Simulation summary

| Compound | Space group | Case | Method | Remark | tin-119 hyperfine tensor eigenvalue with the smallest absolute value [MHz] | Intermediate-magnitude principal component of the tin-119 hyperfine interaction [MHz] | Largest-magnitude ¹¹⁹Sn A-tensor principal component [MHz] |
|---|---|---|---|---|---|---|---|
| rutile SnO2 | P42/mnm | Ga on Sn's site next to Zn on Sn's site, charge -2, spin 1/2, about Cs symmetry, nucleus: Sn with 6 O at 2.05 to 2.09 Å, 3.63 Å from the atom with the most spin | DFT-HSE06 | the isotropic part lacks core polarization | 11.5 | 12.6 | 13.1 |